DFT results

At the optB88-vdW level, BaAuInAs2 (P3m1) (-3% [0001] uniaxial strain) shows an elastic strain energy of 4.683 meV atom⁻¹ and a uniaxial normal stress (compression negative) of -1.707 GPa.

According to MACE-MPA-0 (machine-learned potential), Cd3Hg3Be5ZnS12 (P31m) (under biaxial strain of -4.5% in the (0001) plane, other dimensions fixed) has an elastic strain energy of 35.23 meV atom⁻¹ and an average in-plane stress (σxx + σyy)/2 (tensile > 0) of -6.754 GPa.

At the SevenNet-0 (machine-learned potential) level, MgZn3O4 (P3m1) (biaxial ε∥ = -1.2%, (0001) plane) shows an elastic strain energy of 2.359 meV atom⁻¹ and an average in-plane stress (σxx + σyy)/2 (tensile > 0) of -2.572 GPa.

According to DFT (PBEsol), a sheet of InGaSe2 (+3.2% uniaxial strain along a shortest lattice vector, other dimensions held) has an elastic strain energy of 5.940 meV atom⁻¹ and an in-plane uniaxial stress (+ tensile, − compressive) of 1.841 N/m.

According to DFT (LDA), h-BN (P6_3/mmc) (-1% [11-20] uniaxial strain) has an elastic strain energy of 2.353 meV atom⁻¹ and a uniaxial normal stress (compression negative) of -8.748 GPa.

According to PBE+D4, KLiSe (P4/nmm) (+1.6% [100] uniaxial strain, lateral dimensions fixed) has an elastic strain energy of 0.977 meV atom⁻¹ and a uniaxial normal stress (compression negative) of 0.797 GPa.

At the MACE-MPA-0+D3(BJ) (machine-learned potential) level, In2Ga3AlN6 (Cm) (under biaxial strain of +2.4% in the (100) plane, other dimensions fixed) shows an elastic strain energy of 14.78 meV atom⁻¹ and an average in-plane stress (σxx + σyy)/2 (tensile > 0) of 7.394 GPa.

At the DFT (PBE) level, GaAlNP (Pmm2) (biaxial ε∥ = +1%, (001) plane) shows an elastic strain energy of 1.529 meV atom⁻¹ and an average in-plane stress (σxx + σyy)/2 (tensile > 0) of 1.653 GPa.

At the DFT (LDA) level, SiGe (R-3m) (+1% [0001] uniaxial strain) shows an elastic strain energy of 1.046 meV atom⁻¹ and a uniaxial normal stress (compression negative) of 1.633 GPa.

At the GFN1-xTB (tight binding) level, CoNi2Si6 (Immm) (-0.8% biaxial strain in the (001) plane) shows an elastic strain energy of 0.683 meV atom⁻¹ and an average in-plane stress (σxx + σyy)/2 (tensile > 0) of -1.219 GPa.

At the EAM (force field) level, Co2PtPd2Ni3 (Pmm2) (sheared by +4.5% between the [001] and [100] axes) shows an elastic strain energy of 7.034 meV atom⁻¹ and a τ_shear of 4.039 GPa.

According to PET-OMAD-S (machine-learned potential), Sc2TaBiN4 (P-6m2) (-1.5% [1-100] uniaxial strain) has an elastic strain energy of 2.461 meV atom⁻¹ and a uniaxial normal stress (compression negative) of -4.622 GPa.

According to DFT (PBEsol), In2Si2O7 (C2/m) (+1.2% [100] uniaxial strain) has an elastic strain energy of 0.945 meV atom⁻¹ and a uniaxial normal stress (compression negative) of 2.250 GPa.

At the DFT (PBE) level, CaAgP (P-62m) (+1.5% [0001] uniaxial strain) shows an elastic strain energy of 1.320 meV atom⁻¹ and a uniaxial normal stress (compression negative) of 1.505 GPa.

According to PET-OMat-S (machine-learned potential), InGaAsSb (Cm) (under biaxial strain of +3% in the (010) plane, other dimensions fixed) has an elastic strain energy of 16.84 meV atom⁻¹ and an average in-plane stress (σxx + σyy)/2 (tensile > 0) of 2.807 GPa.

At the DFT (PBEsol) level, SnGeSi10 (Cm) (biaxial ε∥ = +1.2%, (001) plane) shows an elastic strain energy of 3.574 meV atom⁻¹ and an average in-plane stress (σxx + σyy)/2 (tensile > 0) of 2.224 GPa.